Computed values

Q: What does GGA-PBEsol give for wz-AlN with a cation-site B concentration of 12.5% (zero stress, one Al₄₂B₆N₄₈ special quasirandom structure (SQS)) (remark: the same calculation in r2SCAN+rVV10 missed its lab check)?
A: The thickness-extensional coupling factor squared, k_t² is 5.6 %.